First-principles data

## reaction MoO2Cl2* + SiH3* → MoO2Cl* + SiH3Cl* on Mo/Si-terminated tetragonal MoSi2(110)
harmonic transition-state theory on optB88-vdW//rev-vdW-DF2 results
remark: the same calculation in rev-vdW-DF2 missed its lab check on barriers
200 °C forward rate constant per site at unit coverages, log10(k/s⁻¹): 5.8
300 °C forward rate constant per site at unit coverages, log10(k/s⁻¹): 7.2
400 °C forward rate constant per site at unit coverages, log10(k/s⁻¹): 8.2
log10(k_rev/s⁻¹) at 300 °C, per site at unit coverages: 8.2

## self-supporting (100)-cut sheet of tetragonal anatase (I41/amd) TiO2 made up of 12 layers of cations, uncovered surfaces
r²SCAN+rVV10 results
remark: not checked against measurements
interlayer separation Δz between cation planes 7 and 8 (plane 1 on the higher-vacuum-level side): 1.825 angstrom
interlayer separation Δz between cation planes 8 and 9 (plane 1 on the higher-vacuum-level side): 1.976 angstrom
interlayer separation Δz between cation planes 9 and 10 (plane 1 on the higher-vacuum-level side): 1.763 angstrom
interlayer separation Δz between cation planes 10 and 11 (plane 1 on the higher-vacuum-level side): 2.095 angstrom
interlayer separation Δz between cation planes 11 and 12 (plane 1 on the higher-vacuum-level side): 1.625 angstrom